Simulation summary

crystal  space group  functional  unsigned quadrupole coupling constant (QCC) of Ta [MHz]  highest pure quadrupole resonance frequency of tantalum [MHz]  V_zz(Nb) [×10²¹ V/m²]  EFG asymmetry parameter η at the Nb site  unsigned quadrupole coupling constant (QCC) of Nb [MHz]  highest pure quadrupole resonance frequency of niobium [MHz]
CuTaNbTe4  Pm  r2SCAN  597  124  4.62  0.37  35.8  5.90